Simulation summary

r²SCAN+U gives La2Co2O7 [I-4, #82] a ΔE to next VB (same spin) of 0.00 eV.
DFT (r2SCAN) predicts that CuAl2S4 [I-42m, #121] has a ρ × λ (worst axis) of 86.4 ×10⁻¹⁶ Ω m² and a spin polarization of the current of -99 %.